H2* dissociation to 2 H* on Ru(10-15) by RPBE//rev-vdW-DF2 (remark: not checked against measurements) => reaction energy with each species adsorbed separately -0.64 eV
the reaction Mo((CH3)3CN)* → Mo* + (CH3)3CN* on Mo(321) by RPBE//rev-vdW-DF2 (remark: this method puts whole depositions too far uphill) => reaction energy with each species adsorbed separately 0.20 eV